DFT results

monolayer of NbOBr2 isostructural with NbOI2, -1% equibiaxial strain, relaxation seeded with a polar structure | r2SCAN+rVV10 (remark: not checked against measurements) | 2-dimensional stress along the metal–oxygen chain axis, positive when tensile: -1.27 N/m | 2D stress along the halogen-bridged axis, positive if tensile: -0.80 N/m